1. HfAlB4 (P6/mmm): DFT (r2SCAN) ΔEf -0.48 eV per atom
2. TlFeS2 (C2/m): DFT (r2SCAN) ΔEf -0.58 eV per atom
3. galena (PbS): optB86b-vdW ΔEf -0.60 eV per atom [experiment: formation enthalpy = -100 kJ/mol (298 K)]
4. CuBe3AlO5 (R3m): DFT (r2SCAN) ΔEf -2.70 eV per atom
5. Y7O6F9 (Pc): DFT (r2SCAN) ΔEf -4.26 eV per atom
6. Ba2IrH5 (I4mm): DFT (r2SCAN) ΔEf -0.67 eV per atom
7. CoAl4 (Cmmm): DFT (r2SCAN) ΔEf -0.23 eV per atom [experiment: CoAl4 (γ): formation enthalpy = -161 kJ/mol]
8. α-KrF2: r2SCAN+rVV10 ΔEf -0.15 eV per atom [experiment: KrF2 (solid): formation enthalpy = 15.5 kJ/mol, or 0.0535 eV/atom (298 K)]
9. Cu2CdSiTe2Se2 (Fmm2): r2SCAN+rVV10 ΔEf -0.31 eV per atom
10. ScOBr (Pnma): r2SCAN+rVV10 ΔEf -3.05 eV per atom
11. NaAlF4 (Cmcm): r2SCAN+rVV10 ΔEf -3.66 eV per atom
12. TiTeSe2O8 (Ibca): r2SCAN+rVV10 ΔEf -1.49 eV per atom
13. KSi3As3 (Pmn21): r2SCAN+rVV10 ΔEf -0.29 eV per atom
14. TiIr3O8 (Immm): DFT (r2SCAN) ΔEf -1.50 eV per atom
15. BiZr3Te2 (P-62m): r2SCAN+rVV10 ΔEf -0.83 eV per atom
16. K8Pd6Se13 (R-3m): DFT (r2SCAN) ΔEf -0.82 eV per atom